Computed values

In5AsSb4 [No. 119] | PET-MAD-S 1.6 (machine-learned potential) | Hill-averaged shear modulus G_H: 22.21 GPa | isotropic Young's modulus in the Voigt–Reuss–Hill (VRH) scheme: 57.36 GPa | elastic stiffness constant C11: 80.83 GPa | elastic stiffness constant C12: 20.53 GPa | elastic stiffness constant C13: 36.35 GPa | elastic stiffness constant C33: 64.50 GPa
aluminum gallium selenide (Al3GaSe6) [No. 8] | HSE | E_f: -0.93 eV/atom
intermetallic La2Cu2Sn [No. 65] | DFT-LDA | mean atomic volume: 22.9 Å3/atom
CdGa4Sb4Se [No. 160] | BEEF-vdW | E_f: -0.26 eV/atom
intermetallic Mg3Zr4Al [No. 123] | r²SCAN | mass density: 4.560 g/cm³ | average distance from each atom to its closest neighbor: 3.006 Å | cell parameter a: 3.493 Å | cell length c: 13.87 Å | mean distance between the Zr site and its first-shell neighbors: 3.139 Å
K2NiF4-type Ca2SiO4 [No. 139], +1% equibiaxial strain in (100) | HSE | calculated E_g^dir: 6.922 eV | strain energy: 1.906 meV/atom | average in-plane stress (tensile positive): 3.185 GPa
FeCoSnSi3 [C2] | GGA-PBEsol | near-Fermi-level density of states (DOS, window half-width ≈ 0.4 eV): 0.627 states/eV per atom | Hill-averaged shear modulus G_H: 89.54 GPa | isotropic Young's modulus in the Voigt–Reuss–Hill (VRH) scheme: 228.7 GPa | frequency of the highest optical mode at Γ in the computed cell: 368.6 cm⁻¹ | ΔH_mix relative to FeCoSn4 (I422) and FeCoSi4 (I422): 126.5 meV/atom | Poisson's ratio ν_H in the Hill approximation: 0.277
ScGaAu2O6 [P2/m] | r²SCAN | E_f: -1.52 eV/atom
FeAuNi [I4mm] | r²SCAN (remark: without LO-TO splitting) | maximum zone-center phonon frequency (no LO-TO splitting): 243 cm⁻¹
B6AsP3Sb2 [No. 1] | PET-OMat-S (machine-learned potential) | Hill-averaged shear modulus G_H: 110.8 GPa | isotropic Young's modulus in the Voigt–Reuss–Hill (VRH) scheme: 257.8 GPa | frequency of the highest optical mode at Γ in the computed cell: 764.1 cm⁻¹ | ΔH_mix relative to B3As2Sb (Imm2) and B3P2Sb (Imm2): 3.846 meV/atom | Poisson's ratio ν_H in the Hill approximation: 0.164 | hardness (Vickers, empirical estimate): 16.73 GPa
TaNb2N3 [Cm] | r²SCAN | E_f: -1.34 eV/atom
MgGeF6 [No. 225] | DFT-LDA | mean high-frequency relative permittivity: 1.930 | zero-frequency electronic refractive index (directional average): 1.389 | extraordinary minus ordinary refractive index: 0.000